Computed values

compound; symmetry; case; theory; DOS near E_F (about ±0.2 eV) [states/eV per atom]
Lu4S; R-3m; on the lattice of Sc4S; optB88-vdW; 0.907